We ran HSE06 on r²SCAN geometries on a Ga atom (bonded to 4 O; 3.20 Å from the defect) at an O vacancy (charge +2; the missing O was bonded to 1 In, 1 Ga and 1 Zn; nearest metals Zn at 1.9 Å, In at 2.2 Å, Ga at 2.5 Å, Ga at 3.2 Å and Ga at 3.3 Å) in low-density amorphous InGaZnO₄ (4.75 g/cm³) (remark: such values missed their lab check; a learned potential made the glass) and found that its ⁷¹Ga QCC (C_Q) is 18.3 MHz.